According to binary-encounter-Bethe (BEB) theory on G0W0 levels//ωB97X-D3(BJ), gaseous SiCl(NMe2)2 (name: chlorobis(dimethylamido)silicon) (remark: not checked against measurements) has an electron energy at the ionization cross section maximum of 70 eV.
According to PBEsol on HSE06 geometries, a Ga dangling bond (backed by three N) (charge 0; spin moment 1 μB; 0.8 Å into the GaN from the interface at the Ga face (0001) of GaN; nearest its centre are Ga at 0.0 Å, N at 2.0 Å and N at 2.0 Å) in a stack of (0001) GaN capped with Al2SiO5 (remark: atoms' shifts narrowly missed their lab check; one small model of the interface) has an initial-state Ga 2p XPS shift produced by the defect at a single atomic site 0.0 Å from its center of 0.18 eV, an initial-state N 1s core-level shift (CLS) in binding energy due to the defect for a single atom at 2.0 Å from its centre (3rd highest in value of 3 inequivalent sites there) of -0.09 eV, a defect-induced N 1s XPS binding energy shift in the initial-state approximation for an atom located 2.0 Å from the center of the defect, ranked 2nd of the 3 types there in descending order of value of 0.08 eV, an initial-state N 1s BE shift due to the defect for the atom with the highest of 3 distinct values 2.0 Å from its center of 0.18 eV, an initial-state O 1s XPS shift produced by the defect at a single atomic site 3.1 Å from its center of 0.28 eV and a change in Ga 2p binding energy on introducing the defect (initial-state model, 3-atom average for the lower-valued of 2 kinds of site 3.2 Å from the defect centre) of -0.01 eV.
According to r²SCAN, (100) cleavage through a layer of substitutional Si on N sites in TiN (titanium nitride) in #225 (Si coverage 2.79 nm⁻², i.e. 1 per 4 surface primitive cells, neutral supercell, cut at a 2.12 Å interplanar spacing, both faces Ti/N-terminated, pre-cleavage state with Si embedded in the bulk) has a QTAIM atomic charge q(Si) of -1.12 e, a shortest silicon-titanium distance of 2.248 Å and a dilation normal to the plane of the sheet of 0.20 Å.
At the r²SCAN level, an In atom (bonded to 5 O and 1 H; to 6 O without the defect; 2.32 Å from the defect) at an O vacancy holding one H (charge +1; as H on metal; the missing O was bonded to 2 In, 1 Ga and 1 Zn; nearest metals Ga at 1.8 Å, Zn at 2.3 Å, In at 2.6 Å, In at 2.9 Å and In at 3.1 Å) in amorphous multicomponent oxide with In, Ga and Zn cations in a mole ratio of 3:1:1 (remark: not checked against measurements; a learned potential made the glass; without the cell's charged background, about 0.2 eV higher per unit of positive charge; with the core hole its sign may differ) shows an initial-state In 1s core-level shift (CLS) from the mean In binding energy in the defect-free film of 0.17 eV and an initial-state In 1s core-level binding energy shift relative to the same atom in the defect-free structure of 0.48 eV.